Calculated properties

[HSE06 with spin–orbit coupling] BiCl4Ga [#15], electrons as charge carriers: S (600 K, doping 1e+18 cm⁻³) = -655 uV/K, S (600 K, doping 1e+19 cm⁻³) = -457 uV/K, S (600 K, doping 1e+20 cm⁻³) = -260 uV/K, S (600 K, doping 1e+21 cm⁻³) = -73 uV/K
[r²SCAN with spin–orbit coupling] CuAu-ordered Ga0.5Al0.5N [#115], hole-type charge carriers: S (600 K, doping 1e+18 cm⁻³) = 743 uV/K, S (600 K, doping 1e+19 cm⁻³) = 545 uV/K, S (600 K, doping 1e+20 cm⁻³) = 350 uV/K, S (600 K, doping 1e+21 cm⁻³) = 176 uV/K
[r²SCAN with spin–orbit coupling] SmOCl [P4/nmm], electrons: S (600 K, doping 1e+18 cm⁻³) = -502 uV/K, S (600 K, doping 1e+19 cm⁻³) = -306 uV/K, S (600 K, doping 1e+20 cm⁻³) = -133 uV/K, S (600 K, doping 1e+21 cm⁻³) = -96 uV/K
[r²SCAN with spin–orbit coupling] perovskite CaZrS3 [Pnma], holes: S (600 K, doping 1e+18 cm⁻³) = 566 uV/K, S (600 K, doping 1e+19 cm⁻³) = 371 uV/K, S (600 K, doping 1e+20 cm⁻³) = 204 uV/K, S (600 K, doping 1e+21 cm⁻³) = 103 uV/K
[HSE06 with spin–orbit coupling] SeS2 [P1], electrons: S (600 K, doping 1e+18 cm⁻³) = -609 uV/K, S (600 K, doping 1e+19 cm⁻³) = -413 uV/K, S (600 K, doping 1e+20 cm⁻³) = -231 uV/K, S (600 K, doping 1e+21 cm⁻³) = -108 uV/K
[DFT-HSE06] hexagonal Dy2O3, electrons as charge carriers: S (600 K, doping 1e+18 cm⁻³) = -626 uV/K, S (600 K, doping 1e+19 cm⁻³) = -429 uV/K, S (600 K, doping 1e+20 cm⁻³) = -242 uV/K, S (600 K, doping 1e+21 cm⁻³) = -125 uV/K
[r²SCAN with spin–orbit coupling] O4PRh [#74], hole-type charge carriers (remark: The undoped crystal's own electrons and holes change the coefficient by 10 μV/K or more up to 10¹⁸ per cm³ at 900 K, and the second set's often at heavier doping and lower temperature too. Those values hang on the gap, and on giving electrons and holes the same relaxation time. r2SCAN usually makes a gap too narrow. HSE06 gives these bands a gap of 3.14 eV): S (600 K, doping 1e+18 cm⁻³) = 744 uV/K, S (600 K, doping 1e+19 cm⁻³) = 545 uV/K, S (600 K, doping 1e+20 cm⁻³) = 348 uV/K, S (600 K, doping 1e+21 cm⁻³) = 155 uV/K
[r²SCAN with spin–orbit coupling] AlLa3S7Zn [#173], electrons as charge carriers: S (600 K, doping 1e+18 cm⁻³) = -656 uV/K, S (600 K, doping 1e+19 cm⁻³) = -458 uV/K, S (600 K, doping 1e+20 cm⁻³) = -261 uV/K, S (600 K, doping 1e+21 cm⁻³) = -84 uV/K
[r²SCAN with spin–orbit coupling] ordered CuTe0.5Se1.5 [#9], electrons as charge carriers (remark: The undoped crystal's own electrons and holes change the coefficient by 10 μV/K or more up to 10¹⁹ per cm³ at 600 K and up to 10²⁰ at 900 K, and the second set's often at heavier doping and lower temperature too. Those values hang on the gap, and on giving electrons and holes the same relaxation time. r2SCAN usually makes a gap too narrow. HSE06 gives these bands a gap of 0.97 eV): S (600 K, doping 1e+18 cm⁻³) = -197 uV/K, S (600 K, doping 1e+19 cm⁻³) = -363 uV/K, S (600 K, doping 1e+20 cm⁻³) = -213 uV/K, S (600 K, doping 1e+21 cm⁻³) = -94 uV/K
[HSE06 with spin–orbit coupling] HgSe4SnTl2 [#121], hole-type charge carriers: S (600 K, doping 1e+18 cm⁻³) = 499 uV/K, S (600 K, doping 1e+19 cm⁻³) = 303 uV/K, S (600 K, doping 1e+20 cm⁻³) = 127 uV/K
[r²SCAN with spin–orbit coupling] Ga2S4Sb [#126], hole-type charge carriers: S (600 K, doping 1e+18 cm⁻³) = 736 uV/K, S (600 K, doping 1e+19 cm⁻³) = 537 uV/K, S (600 K, doping 1e+20 cm⁻³) = 340 uV/K, S (600 K, doping 1e+21 cm⁻³) = 148 uV/K
[r²SCAN with spin–orbit coupling] Y3TaO7 [P-1], holes: S (600 K, doping 1e+18 cm⁻³) = 782 uV/K, S (600 K, doping 1e+19 cm⁻³) = 584 uV/K, S (600 K, doping 1e+20 cm⁻³) = 386 uV/K, S (600 K, doping 1e+21 cm⁻³) = 194 uV/K
[r²SCAN with spin–orbit coupling] coulsellite (AlCaF14Mg3Na3), electrons as charge carriers: S (600 K, doping 1e+18 cm⁻³) = -510 uV/K, S (600 K, doping 1e+19 cm⁻³) = -313 uV/K, S (600 K, doping 1e+20 cm⁻³) = -133 uV/K
[r²SCAN with spin–orbit coupling] Al2GaP3 [#9], hole-type charge carriers: S (600 K, doping 1e+18 cm⁻³) = 666 uV/K, S (600 K, doping 1e+19 cm⁻³) = 468 uV/K, S (600 K, doping 1e+20 cm⁻³) = 274 uV/K, S (600 K, doping 1e+21 cm⁻³) = 105 uV/K
[HSE06 with spin–orbit coupling] BeO2Zn [#122], hole-type charge carriers: S (600 K, doping 1e+18 cm⁻³) = 790 uV/K, S (600 K, doping 1e+19 cm⁻³) = 592 uV/K, S (600 K, doping 1e+20 cm⁻³) = 397 uV/K, S (600 K, doping 1e+21 cm⁻³) = 219 uV/K
[HSE06 with spin–orbit coupling] Li4P2S6 [#164], electrons as charge carriers: S (600 K, doping 1e+18 cm⁻³) = -653 uV/K, S (600 K, doping 1e+19 cm⁻³) = -455 uV/K, S (600 K, doping 1e+20 cm⁻³) = -263 uV/K, S (600 K, doping 1e+21 cm⁻³) = -101 uV/K
[r²SCAN with spin–orbit coupling] CdGa4Sb4Se [#160], hole-type charge carriers (remark: The undoped crystal's own electrons and holes change the coefficient by 10 μV/K or more up to 10¹⁸ per cm³ at 600 K and up to 10¹⁹ at 900 K, and the second set's often at heavier doping and lower temperature too. Those values, of which some even have their sign reversed, hang on the gap, and on giving electrons and holes the same relaxation time. r2SCAN usually makes a gap too narrow. HSE06 gives these bands a gap of 0.60 eV): S (600 K, doping 1e+18 cm⁻³) = 258 uV/K, S (600 K, doping 1e+19 cm⁻³) = 213 uV/K, S (600 K, doping 1e+20 cm⁻³) = 96 uV/K
[HSE06 with spin–orbit coupling] O5SrTi2 [#5], electrons as charge carriers: S (600 K, doping 1e+18 cm⁻³) = -596 uV/K, S (600 K, doping 1e+19 cm⁻³) = -398 uV/K, S (600 K, doping 1e+20 cm⁻³) = -208 uV/K, S (600 K, doping 1e+21 cm⁻³) = -67 uV/K
[HSE06 with spin–orbit coupling] InLaTe2 [#38], electrons as charge carriers: S (600 K, doping 1e+18 cm⁻³) = -374 uV/K, S (600 K, doping 1e+19 cm⁻³) = -321 uV/K, S (600 K, doping 1e+20 cm⁻³) = -149 uV/K, S (600 K, doping 1e+21 cm⁻³) = -62 uV/K
[r²SCAN with spin–orbit coupling] ZrSe3 [P21/m], electrons (remark: The undoped crystal's own electrons and holes change the coefficient by 10 μV/K or more up to 10¹⁸ per cm³ at 600 K and up to 10¹⁹ at 900 K, and the second set's often at heavier doping and lower temperature too. Those values hang on the gap, and on giving electrons and holes the same relaxation time. r2SCAN usually makes a gap too narrow. HSE06 gives these bands a gap of 0.93 eV): S (600 K, doping 1e+18 cm⁻³) = -499 uV/K, S (600 K, doping 1e+19 cm⁻³) = -448 uV/K, S (600 K, doping 1e+20 cm⁻³) = -255 uV/K, S (600 K, doping 1e+21 cm⁻³) = -95 uV/K
[r²SCAN with spin–orbit coupling] As2Ba2Mg2O [#12], hole-type charge carriers: S (600 K, doping 1e+18 cm⁻³) = 699 uV/K, S (600 K, doping 1e+19 cm⁻³) = 501 uV/K, S (600 K, doping 1e+20 cm⁻³) = 305 uV/K, S (600 K, doping 1e+21 cm⁻³) = 124 uV/K
[HSE06 with spin–orbit coupling] SrBr2 [Pnma], electrons: S (600 K, doping 1e+18 cm⁻³) = -445 uV/K, S (600 K, doping 1e+19 cm⁻³) = -253 uV/K, S (600 K, doping 1e+20 cm⁻³) = -87 uV/K
[r²SCAN with spin–orbit coupling] NO3Br [P212121], holes: S (600 K, doping 1e+18 cm⁻³) = 693 uV/K, S (600 K, doping 1e+19 cm⁻³) = 495 uV/K, S (600 K, doping 1e+20 cm⁻³) = 301 uV/K, S (600 K, doping 1e+21 cm⁻³) = 138 uV/K
[r²SCAN with spin–orbit coupling] CdCu2SSnTe3 [#8], hole-type charge carriers (remark: The undoped crystal's own electrons and holes change the coefficient by 10 μV/K or more up to 10¹⁸ per cm³ at 300 K, up to 10¹⁹ at 600 K and up to 10²⁰ at 900 K, and the second set's often at heavier doping and lower temperature too. Those values, of which some even have their sign reversed, hang on the gap, and on giving electrons and holes the same relaxation time. r2SCAN usually makes a gap too narrow. HSE06 gives these bands a gap of 0.62 eV): S (600 K, doping 1e+18 cm⁻³) = -66 uV/K, S (600 K, doping 1e+19 cm⁻³) = 95 uV/K, S (600 K, doping 1e+20 cm⁻³) = 190 uV/K, S (600 K, doping 1e+21 cm⁻³) = 91 uV/K
[r²SCAN with spin–orbit coupling] BaAg2TiF8 [P2/m], electrons (remark: The electrons are so heavy that they may hop rather than move in bands, which the calculation assumes): S (600 K, doping 1e+18 cm⁻³) = -796 uV/K, S (600 K, doping 1e+19 cm⁻³) = -597 uV/K, S (600 K, doping 1e+20 cm⁻³) = -399 uV/K, S (600 K, doping 1e+21 cm⁻³) = -204 uV/K
[HSE06 with spin–orbit coupling] LiNO3 [#167], electrons as charge carriers: S (600 K, doping 1e+18 cm⁻³) = -787 uV/K, S (600 K, doping 1e+19 cm⁻³) = -589 uV/K, S (600 K, doping 1e+20 cm⁻³) = -390 uV/K, S (600 K, doping 1e+21 cm⁻³) = -196 uV/K
[HSE06 with spin–orbit coupling] ordered Cd0.5Zn0.5Te [#8], electrons as charge carriers: S (600 K, doping 1e+18 cm⁻³) = -303 uV/K, S (600 K, doping 1e+19 cm⁻³) = -131 uV/K
[HSE06 with spin–orbit coupling] Bi3LaMg3 [#148], hole-type charge carriers: S (600 K, doping 1e+18 cm⁻³) = 276 uV/K, S (600 K, doping 1e+19 cm⁻³) = 284 uV/K, S (600 K, doping 1e+20 cm⁻³) = 116 uV/K
[HSE06 with spin–orbit coupling] RbAlAs2O7 [P-1], electrons: S (600 K, doping 1e+18 cm⁻³) = -488 uV/K, S (600 K, doping 1e+19 cm⁻³) = -293 uV/K, S (600 K, doping 1e+20 cm⁻³) = -121 uV/K
[r²SCAN with spin–orbit coupling] PbC4NH5S2 [#2], electrons as charge carriers: S (600 K, doping 1e+18 cm⁻³) = -714 uV/K, S (600 K, doping 1e+19 cm⁻³) = -516 uV/K, S (600 K, doping 1e+20 cm⁻³) = -318 uV/K, S (600 K, doping 1e+21 cm⁻³) = -123 uV/K
[r²SCAN with spin–orbit coupling] AgGaSeTe [#24], electrons as charge carriers (remark: The undoped crystal's own electrons and holes change the coefficient by 10 μV/K or more up to 10¹⁸ per cm³ at 900 K, and the second set's often at heavier doping and lower temperature too. Those values hang on the gap, and on giving electrons and holes the same relaxation time. r2SCAN usually makes a gap too narrow. HSE06 gives these bands a gap of 1.18 eV): S (600 K, doping 1e+18 cm⁻³) = -288 uV/K, S (600 K, doping 1e+19 cm⁻³) = -124 uV/K, S (600 K, doping 1e+20 cm⁻³) = -47 uV/K
[HSE06 with spin–orbit coupling] Ca6FNSn2 [#225], hole-type charge carriers: S (600 K, doping 1e+18 cm⁻³) = 431 uV/K, S (600 K, doping 1e+19 cm⁻³) = 258 uV/K, S (600 K, doping 1e+20 cm⁻³) = 114 uV/K